With r²SCAN, we obtain for C on Si's site with added H near the interface of SiO2 on Si0.75Ge0.25(001) strained to Si (at a depth of 3.5 Å in the Si<sub>0.75</sub>Ge<sub>0.25</sub> from interface 1) (remark: one site in one model; the same calculation in HSE06 missed its lab check) a 0/-1 CTL relative to the Si<sub>0.75</sub>Ge<sub>0.25</sub> VBM of 0.38 eV.